## C$_2$SiTi$_3$ (P6$_3$/mmc), Mg atom occupying a Si lattice site
r²SCAN results
atomic magnetic moment of magnesium: 0 μ_B
Ω$_{rel}$: 7.1 Å3
d$_{min}$(Mg-Ti): 2.78 angstrom
d$_{min}$(Mg-Si): 2.96 angstrom